Computed values

the aqueous cleavage of the Si-O bond of Si(OH)F2-OSiH3 (a cluster model of SiO2) by F⁻, 4 further explicit waters, etchant at 1 mol/L, associative path; DLPNO-CCSD(T)/CBS//B3LYP-D4 plus ωB97M-V/SMD solvation (remark: this method missed its lab check); free energy ΔG of the fourth reaction intermediate referenced to infinitely separated reactants (adduct, 25 °C) 36.9 kJ/mol; Gibbs energy change from the separated reactants to the fifth transition state (Si–O bond rupture) at 25 °C 34.9 kJ/mol; ΔGPC relative to isolated reactants (T = 25 °C) -5.6 kJ/mol
aqueous Ge–O cleavage reaction between F⁻ and Ge(OH)F2-OSiH3 (a molecular model of the oxide of SiGe), with 3 extra explicit water molecules and 1 M etchant, via an associative route; PBE0-D3(BJ)/SMD//B3LYP-D4 (remark: this method missed its lab check); free energy ΔG of the fourth reaction intermediate referenced to infinitely separated reactants (adduct, 25 °C) -13.1 kJ/mol; Gibbs energy change from the separated reactants to the fifth transition state (Ge–O bond rupture) at 25 °C -4.0 kJ/mol; ΔGPC relative to isolated reactants (T = 25 °C) -27.3 kJ/mol